DFT results

triclinic FeGeF$_6$ in P$\bar{1}$ was studied in r²SCAN+U, where its C$_{11}$ equals 51.9 GPa, its C$_{12}$ equals 1.8 GPa, its C$_{13}$ equals 30.7 GPa, its C$_{22}$ equals 54.2 GPa, its C$_{23}$ equals 28.2 GPa and its C$_{33}$ equals 93.1 GPa.
Within r2SCAN meta-GGA, kieserite-type ZnSeO$_4$·H$_2$O is found to have an energy above the ground-state hull of 0.0 meV per atom, a cohesive energy of the solid of 3.61 eV/atom and a density of 3.90 g cm⁻³.
La2Ge3Si in Pmm2 was studied in r2SCAN meta-GGA, where its number of 5d electrons per lanthanum atom in filled states equals 2.1, its centroid of the occupied La 5d PDOS (E$_F$ = 0) equals -2.43 eV, its number of 4f electrons per lanthanum atom in filled states equals 0.2, its centroid of the occupied La 4f PDOS (E$_F$ = 0) equals -1.41 eV, its number of 4s electrons per germanium atom in filled states equals 1.4 and its centroid of the occupied Ge 4s PDOS (E$_F$ = 0) equals -8.70 eV.
orthorhombic TaCr$_2$B$_4$ in Immm was studied in r2SCAN meta-GGA (remark: metallic, and in good metals electrons carry most of the heat), where its ratio of bulk to shear moduli (K/G) equals 1.12, its longitudinal speed of sound equals 7.80 km/s, its sound velocity v$_T$ (shear mode) equals 4.98 km/s, its Debye velocity equals 5.47 km/s, its Debye temperature equals 785 K and its κ$_L$,min equals 2.3 W/(m·K).
Within r2SCAN meta-GGA, monoclinic TaNbSe$_3$ in P2$_1$/m is found to have an elastic shear modulus of 45.3 GPa, a Young's modulus of 111 GPa, a Poisson coefficient of 0.23, a density of 8.24 g cm⁻³, a hydrostatic bulk modulus of 63.0 GPa and an elastic anisotropy (universal index) of 0.93.
Within r2SCAN meta-GGA, rhombohedral SrAu$_{12}$Al$_6$ in R$\bar{3}$m is found to have an Al quadrupolar coupling magnitude of 3.69 MHz and a highest Al NQR frequency of 1.03 MHz.
Within r2SCAN meta-GGA, monoclinic Au$_2$(Se$_2$O$_5$)(SeO$_3$)$_2$ in C2/c is found to have an average QTAIM charge of Au of 1.31 e, an average QTAIM charge of Se of 2.08 e and an average QTAIM charge of O of -0.99 e.
Within r2SCAN meta-GGA, tetragonal BaAuZn$_2$P in I4mm is found to have a number of 3p electrons per phosphorus atom in filled states of 4.7 and a centroid of the occupied P 3p PDOS (E$_F$ = 0) of -3.13 eV.
triclinic C$_{17}$H$_{20}$F$_2$N$_4$O$_3$S in P1 was studied in r²SCAN+rVV10, where its C$_{11}$ equals 19.1 GPa, its C$_{12}$ equals 9.0 GPa, its C$_{13}$ equals 9.5 GPa, its C$_{22}$ equals 31.8 GPa, its C$_{23}$ equals 19.2 GPa and its C$_{33}$ equals 27.3 GPa.
Within r²SCAN shifted to the HSE06 gap, CdP2O6 in C2/c is found to have a principal refractive index at 589 nm (43° from a) of 1.60, a n (E ∥ b, λ = 589 nm) of 1.61 and a refractive index (589 nm, 13° from c) of 1.62.
Within r²SCAN+rVV10, orthorhombic Ba$_2$SrPd in Immm is found to have an E$_{form}$ of -0.34 eV/atom.
Within r²SCAN+rVV10 shifted to the HSE06 gap, TlIBr in I4/mmm is found to have a real part of the refractive index at 589 nm with the electric field perpendicular to c of 2.15 and an index of refraction along c at a wavelength of 589 nm of 3.48.
Within r²SCAN+rVV10, Ba4PuS6 in R-3c is found to have a highest spin moment in any atom-centred sphere of 3.98 μB, a mean spin-splitting energy over the uppermost 1 eV of the occupied bands of 0.012 eV, an avg. spin splitting (CBM to CBM + 1 eV) of 0.002 eV and an energy difference E$_{non}$-AM − E$_{AM}$ between the most stable non-altermagnetic and altermagnetic orders of 0.5 meV per magnetic atom.
YPd3Pt2 in R-3m was studied in r2SCAN meta-GGA, where its CIE 1976 lightness equals 76, its CIE a* equals 4, its b* coordinate in CIELAB colour space equals 11 and its C* equals 11.
trigonal V$_3$CrIn$_2$C$_2$ in P3m1 was studied in r2SCAN meta-GGA, where its average QTAIM charge of V equals 1.20 e, its average QTAIM charge of Cr equals 1.01 e, its average QTAIM charge of In equals -0.50 e and its average QTAIM charge of C equals -1.80 e.
C24H22Na2O12P4 in P-1 was studied in r²SCAN + spin-orbit coupling, where its valence-band spin splitting equals 0.00 meV, its spin-splitting parameter α of the valence band equals 0.00 eV Å, its magnitude of the conduction-band spin splitting equals 0.00 meV and its spin-splitting strength α in the conduction band equals 0.00 eV Å.
Within r2SCAN meta-GGA, monoclinic Bi$_2$CuRhO$_6$ in P2$_1$/c is found to have a density of states at the Fermi energy including spin-orbit interaction of 0.34 per eV per atom.
Sr2Pd4CuGe3 in P-4m2 was studied in r2SCAN meta-GGA, where its average QTAIM charge of Sr equals 1.42 e, its average QTAIM charge of Pd equals -0.68 e, its average QTAIM charge of Cu equals 0.00 e and its average QTAIM charge of Ge equals -0.04 e.
Within r2SCAN meta-GGA, tetragonal Rh$_4$Zn$_2$InGa in P4/mmm is found to have an elastic shear modulus of 87.0 GPa, a Young's modulus of 227 GPa, a Poisson coefficient of 0.31, a density of 10.7 g cm⁻³, a hydrostatic bulk modulus of 194 GPa and an elastic anisotropy (universal index) of 0.26.
monoclinic CsNpTe$_2$Cl in P2$_1$/m was studied in r²SCAN+rVV10, where its computed minimum vertical gap between the valence and conduction bands equals 0.85 eV and its computed energy gap including spin-orbit interaction equals 0.66 eV.
Within r²SCAN + spin-orbit coupling, Ca2NAt in R-3m is found to have a valence-band spin splitting of 0.00 meV, a spin-splitting parameter α of the valence band of 0.00 eV Å, a magnitude of the conduction-band spin splitting of 0.00 meV and a spin-splitting strength α in the conduction band of 0.00 eV Å.
Within r²SCAN+rVV10, monoclinic LiPuBr$_6$ in C2/m is found to have an effective density of states for holes at T = 300 K of 3e+20 cm^-3 and an energy offset ΔE to the next same-spin valence band of 0.01 eV.
Within r2SCAN meta-GGA, Ta4Au2CN in P-3m1 is found to have an average QTAIM charge of Ta of 1.57 e, an average QTAIM charge of Au of -1.13 e, an average QTAIM charge of C of -2.08 e and an average QTAIM charge of N of -1.92 e.
trigonal KInSnCl$_6$ in P312 was studied in r²SCAN+rVV10, where its minimum In–Cl interatomic distance equals 2.53 angstrom, its minimum Sn–Cl interatomic distance equals 2.84 angstrom and its minimum K–Cl interatomic distance equals 3.10 angstrom.